With r²SCAN, we obtain for La3MnWO6S3 [P63/m, no. 176] a maximum local spin magnetic moment μ_spin within a sphere of 3.50 μB and a relative energy of the lowest-lying non-altermagnetic spin structure (lowest altermagnet taken as zero) of -115 meV per magnetic atom.